First-principles data

Ba₃Si₆O₁₂N₂ (P-3)
functional: r2SCAN meta-GGA
strongest IR peak position: 905 cm⁻¹
intensity of the strongest IR band: 6804 km/mol
sum of IR intensities: 17237 km/mol
max. polar LO freq.: 1129 cm⁻¹